{"compound": "OH-terminated amorphous HfO2 (6.7 OH nm⁻²)", "system": "tetrakis(dimethylamido)hafnium adsorbed on a full inhibitor layer of FC6H4NH2 (bound by FC6H4NH2 + OH* → C6H5NF* + H2O; 3.3 per nm²), 1.19 nm² cell", "method": "r2SCAN+rVV10", "remark": "one patch of a glass that a learned potential made", "closest H···H contact between the adsorbed molecule and the inhibitor layer [angstrom]": 2.10, "h(Hf) of the precursor above the uppermost heavy atom of the unperturbed layer [angstrom]": 0.6, "net molecular charge in the adsorbed state (Bader partitioning) [e]": 0.04}